Computed values

| crystal | symmetry | case | theory | remark | result |
|---|---|---|---|---|---|
| NbRuMo4 | #65 | - | SevenNet-0 (machine-learned potential) | without LO-TO splitting | highest Γ-point phonon frequency 210 1/cm |
| SrSiS3 | #221 | - | DFT (r2SCAN) | - | cell length a 4.655 Å; calculated density 3.487 g/cm³; mean nearest-neighbour distance 2.520 Å |
| Ag4C4N4Te3S | #6 | biaxially strained by +3% in the (001) plane | Hartree-Fock | - | calculated minimum direct energy gap 8.540 eV |
| In2Al2PSb3 | #115 | - | DFT (r2SCAN) | - | formation energy -0.26 eV atom⁻¹ |
| Bi2YInO6 | #7 | biaxially strained by +2.4% in the (001) plane | DFT (PBEsol) | - | calculated minimum direct energy gap 2.992 eV |
| WCo4Al3 | #139 | - | DFT (r2SCAN) | - | formation energy -0.40 eV atom⁻¹ |
| MnAu3Ga | #11 | - | PBEsol+DMFT | - | maximum long-time d-shell magnetic moment in the paramagnetic phase 3.851 Bohr magnetons; maximum equal-time d-shell moment 3.940 Bohr magnetons |
| HfVSe2Te2 | #156 | - | MGGAC | - | calculated bandgap energy 0.00 eV |
| Sn4Cd2S3Te3 | #156 | - | hybrid DFT (HSE06) | doubtful: it includes the strain energy of another functional's geometry | formation energy -0.33 eV atom⁻¹ |
| Mo2Al2C | #194 | lattice parameters set to Mo2Ga2C values | DFT (LDA) | - | electronic DOS in a window of about ±0.2 eV centered on the Fermi energy 0.421 states/eV per atom |
| PbCd2ZnSe4 | Cm | +0.8% biaxial strain in the (010) plane | DFT (r2SCAN) | - | volume 29.1 Å^3/atom |
| Ni2ZrSnO6 | R3 | spins alternating (0001) planes | sX-LDA | - | calculated bandgap energy 5.07 eV |
| TiMnAg6 | #123 | - | MACE-MPA-0 (machine-learned potential) | - | C44 45.13 GPa; polycrystalline Poisson's ratio ν (Hill average) 0.377; polycrystalline P-wave velocity 3.625 km s⁻¹; aggregate shear-wave velocity VS 1.609 km s⁻¹; θD from the mean sound velocity 207.6 K |
| Ni4Cu5In3 | #156 | - | MACE-MPA-0 (machine-learned potential) | - | volume 13.7 Å^3/atom |
| HfNb3Pt8 | Immm | - | SevenNet-l3i5 (machine-learned potential) | - | lowest Γ-point phonon frequency excluding acoustic modes (imaginary reported as negative) 11.24 1/cm |
| P3Cl14Br | #87 | - | MACE-MPA-0+D3(BJ) (machine-learned potential) | - | volume 27.0 Å^3/atom |
| La2Ga4Si4ON | #123 | - | DFT (PBEsol) | - | volume 18.1 Å^3/atom |
| TiPt2Se3Te3 | #156 | - | rev-vdW-DF2 | doubtful: it includes the strain energy of another functional's geometry | formation energy -0.46 eV atom⁻¹ |
| C20H8N2S4 | #4 | under an applied pressure of 1.5 GPa | HSE06+D3(BJ) | - | calculated minimum direct energy gap 2.442 eV |
| CuGePS | #160 | +3% [0001]/[1-100] shear strain | rMS-RPBEl | - | electronic DOS in a window of about ±0.2 eV centered on the Fermi energy 0.044 states/eV per atom |
| Cd2Zn3S2Se3 | #44 | - | B3LYP | - | calculated minimum direct energy gap 2.047 eV |
| Ir3CuZn4 | Cmcm | - | SCAN+rVV10 | doubtful: it includes the strain energy of another functional's geometry | formation energy -0.15 eV atom⁻¹ |
| NaHSe | #12 | - | HSE06+D3(BJ) | doubtful: it includes the strain energy of another functional's geometry | total energy with respect to the P4/nmm structure 52.10 meV atom⁻¹ |
| La3YLu2O9 | #156 | - | SevenNet-0 (machine-learned potential) | - | volume 14.8 Å^3/atom |